Calculated properties

Formula, Symmetry, System, Functional, Remark, Result
monoclinic HfO2, P21/c, "C on O's site next to a vacancy of O, on the O site with 4 Hf neighbours at a mean 2.20 Å and the O site with 3 Hf neighbours at a mean 2.08 Å, net spin 1 μB at charge +3 and 0 μB at charge +2, in a metastable form at charge +3", r²SCAN, it has rearranged away from the named sites; one charge is never the lowest (negative U); such values missed their lab check, "reorganisation energy λ for q = +3, starting at the q = +2 equilibrium geometry 0.96 eV; S (q = +3, from the q = +2 geometry) 33; effective harmonic phonon energy of the q = +3 potential energy curve in the +3/+2 configuration coordinate diagram 23 meV; reorganisation energy λ for q = +2, starting at the q = +3 equilibrium geometry 0.97 eV; S (q = +2, from the q = +3 geometry) 33; effective harmonic phonon energy of the q = +2 potential energy curve in the +3/+2 configuration coordinate diagram 24 meV"
"thermal ALD of Ir on Ir(111) from Ir(MeCp)(chd), then O2", -, "doses: 10 Pa for 2 s then 100 Pa for 10 s, with 5 s purges, chd: 1,3-cyclohexadiene", a mean-field microkinetic model on r2SCAN+rVV10//rev-vdW-DF2 (worse than guessing on published processes), "this model missed its lab check; the model has no sink for the precursor's carbon, so any that stays limits growth", minimum ALD-window substrate temperature (50–400 °C scanned) 250 °C
H-covered Si(111) (one H on each first-layer Si) after incorporating 5.2 HF units per nm² of surface, -, "recoil ejection of H from the surface, H atom 1.44 Å below the topmost atom, with 1 H-Si bond to the surface, 4.168 eV recoil along the outward surface normal, 1.15 nm² cell, 0 K, single trajectory", r2SCAN molecular dynamics, -, attractive force drawing H back to the surface after 1.95 fs 2.03 eV/Å; attractive force drawing H back to the surface after 4.16 fs 2.73 eV/Å; attractive force drawing H back to the surface after 6.98 fs 2.50 eV/Å; attractive force drawing H back to the surface after 11.44 fs 0.92 eV/Å; attractive force drawing H back to the surface after 20.12 fs 0.30 eV/Å; attractive force drawing H back to the surface after 43.15 fs -0.01 eV/Å
chlorine-covered α-cristobalite SiO2(101) at 4.9 Cl atoms/nm², -, "etch step (*O)2SiCl2 + HCl(g) → (*O)SiCl3 + *OH (HCl breaking the Si-O back bond; once the site has reacted with 1 HCl), 1.63 nm² slab model", RPBE//r2SCAN+rVV10, not checked against measurements, "adsorption energy ΔE_ads of the unreacted species (more negative = more strongly bound) 0.33 eV; energy change on forming the product from the separated reactants 1.44 eV; reaction energy E_rxn of product formation at the best site located, referenced to infinitely separated reactants 0.29 eV"